First-principles data

Formula, Case, Theory, Remark, Vertical transition level for charge +1 to 0 above the VBM of 4H-SiC [eV], "Structural relaxation energy after vertical charging, q = +1 to q = 0 [eV]", Vertical transition level for charge 0 to +1 above the VBM of 4H-SiC [eV], "Structural relaxation energy after vertical charging, q = 0 to q = +1 [eV]", ΔQ (+1/0) [amu^½ Å]
near-interface carbon interstitial in SiO2/4H-SiC(1-100), "d = 0.6 Å into a-SiO2 (interface 2), coordination 1 O + 1 Si for charge +2 and 3 Si for charge -2", HSE06, one site in one model; this method missed its lab check, 1.41, 0.68, 0.12, 0.60, 1.1